{"formula": "Ir(111), with a quarter layer of O in fcc hollows (2×2)", "case": "As atom (bonded to 3 H, and to Ir of the surface) of intact adsorbed AsH3, coverage 0.98 per nm²", "xc": "RPBE ΔSCF on r²SCAN+rVV10 geometries", "remark": "its lab check passed, but had no case like this; its calibration, in a metal, may not carry over", "EB(As 3d5/2) (EF = 0, calibrated to one experimental line) [eV]": 42.51}